Computed values

r²SCAN predicts that the (100) face of Zn3Sb4O6F6 (I-43m, no. 217) (terminated by a half-occupied layer of O2F2 over 2 Sb, from the bulk band edges) has an electron affinity (EA) of 3.70 eV.